Compound & Case & Method & Remark & Result \\
\hline
gas-phase addition of HI to WOF$_{4}$ to form W(OH)F$_{4}$I & - & r²SCAN-D4//ωB97X-D3(BJ) & not checked against measurements & activation enthalpy at 298 K (from separated reactants, singlet path) 74.8 kJ/mol \\
gas-phase abstraction Si(CH3)3(N(CH3)2) + H → Si(CH2)(CH3)2(N(CH3)2) + H2 & - & PW6B95-D3(BJ)//ωB97X-D3(BJ) & the same calculation in ωB97M-V missed its lab check on activation energies & activation enthalpy at 298 K (from separated reactants, doublet path) 25.7 kJ/mol \\
the gas-phase reaction SiF3(OEt) → SiF3(OH) + C2H4 & - & PBE0-D3(BJ) & not checked against measurements & activation enthalpy at 298 K (one step) 240.9 kJ/mol; activation entropy at 298 K and 1 bar (one step) 7 J/(mol K) \\
gas-phase reaction Y(OMe)3 → YH(OMe)2 + HCHO & - & CCSD(T)//PBE0-D3(BJ) & not checked against measurements; the saddle lies below the separated products & activation enthalpy at 298 K (one step) 178.2 kJ/mol \\
gas-phase reaction MoOCl4 + B(OH)(OSiH3)2 → MoO(OB(OSiH3)2)Cl3 + HCl & second reactant: a molecular model of boron's hydroxyl; surface modeled: silica & ωB97M-V//ωB97X-D3(BJ) & not checked against measurements & activation enthalpy at 298 K (from separated reactants, singlet path) 23.3 kJ/mol \\
exchange reaction PtCl2(CO)2(g) + SiH2I2(g) → PtClI(CO)2(g) + SiH2ClI(g) & - & ωB97M-V//ωB97X-D3(BJ) & not checked against measurements & activation enthalpy at 298 K (from separated reactants, singlet path) 71.6 kJ/mol \\
the gas-phase reaction Rh(allyl)(chd) + NH3 → Rh(NH2)(chd) + propene & chd: 1,3-cyclohexadiene & ωB97M-V//PBE0-D3(BJ) & not checked against measurements; the barrier from the reactants' complex may be much higher & activation enthalpy at 298 K (one step, from separated reactants) 86.5 kJ/mol; Gibbs energy of activation at 298 K and 1 bar (one step, from separated reactants) 130 kJ/mol; Gibbs energy of activation at 500 K and 1 bar (one step, from separated reactants) 161 kJ/mol; Gibbs energy of activation at 700 K and 1 bar (one step, from separated reactants) 190 kJ/mol \\
the gas-phase reaction SiH2Br2 → SiBr2 + H2 & - & PBE0-D3(BJ) & the same calculation in ωB97M-V missed its lab check & activation enthalpy at 298 K (one step) 276.9 kJ/mol; activation entropy at 298 K and 1 bar (one step) 7 J/(mol K) \\